{"formula": "tetragonal copper dialuminide", "sg": "I4/mcm", "case": "0.2 at.% excess Cu", "xc": "PBEsol + transition-state theory with r2SCAN vibrations", "remark": "the same calculation in r2SCAN missed its lab check on diffusion in compounds; a lower path may exist", "E_a of Cu net-transport diffusivity (not tracer) at 300 °C, ⊥ c [eV]": 1.99, "common logarithm of the basal-plane net-transport diffusivity (not the tracer value) of copper in cm²/s at 100 °C": -28.2, "common logarithm of the basal-plane net-transport diffusivity (not the tracer value) of copper in cm²/s at 300 °C": -19.0, "common logarithm of the basal-plane net-transport diffusivity (not the tracer value) of copper in cm²/s at 400 °C": -16.4}
{"formula": "Cu2Al3", "sg": "P-3m1", "case": "stoichiometric crystal", "xc": "r2SCAN + transition-state theory with r2SCAN vibrations", "remark": "this method missed its lab check on diffusion in compounds; a lower path may exist", "E_a of Cu net-transport diffusivity (not tracer) at 300 °C, ⊥ c [eV]": 1.52, "common logarithm of the basal-plane net-transport diffusivity (not the tracer value) of copper in cm²/s at 100 °C": -21.7, "common logarithm of the basal-plane net-transport diffusivity (not the tracer value) of copper in cm²/s at 300 °C": -14.6, "common logarithm of the basal-plane net-transport diffusivity (not the tracer value) of copper in cm²/s at 400 °C": -12.6, "pre-exponential factor of the net-transport (non-tracer) diffusion coefficient of Cu in the basal plane [cm²/s]": 0.06, "activation volume for net-transport (non-tracer) diffusion of Cu in the basal plane [atomic volumes]": 1.00}
{"formula": "Cu3Al", "sg": "Pmmn", "case": "stoichiometric crystal, with the a axis shorter than b", "xc": "RPBE + transition-state theory with r2SCAN vibrations", "remark": "the same calculation in r2SCAN missed its lab check on diffusion in compounds; leaves out a mechanism that could be faster; a lower path may exist", "diffusion activation energy Q of Cu along [010] for net transport, not tracer diffusion, at 300 °C [eV]": 1.58, "log10 D_Cu (cm²/s) at 100 °C, ∥ b, net transport, not tracer": -22.7, "log10 D_Cu (cm²/s) at 300 °C, ∥ b, net transport, not tracer": -15.2, "log10 D_Cu (cm²/s) at 400 °C, ∥ b, net transport, not tracer": -13.2}
{"formula": "monoclinic CuAl", "sg": "C2/m", "case": "0.2 at.% excess Cu, cell with β = 125°", "xc": "r2SCAN + transition-state theory with r2SCAN vibrations", "remark": "this method missed its lab check on diffusion in compounds; leaves out a mechanism that could be faster; a lower path may exist", "diffusion activation energy Q of Cu along [010] for net transport, not tracer diffusion, at 300 °C [eV]": 1.71, "log10 D_Cu (cm²/s) at 100 °C, ∥ b, net transport, not tracer": -25.2, "log10 D_Cu (cm²/s) at 300 °C, ∥ b, net transport, not tracer": -17.2, "log10 D_Cu (cm²/s) at 400 °C, ∥ b, net transport, not tracer": -14.9, "pre-exponential factor of the net-transport (non-tracer) diffusion coefficient of Cu along the b axis [cm²/s]": 0.007, "activation volume for net-transport (non-tracer) diffusion of Cu along the b axis [atomic volumes]": -0.04}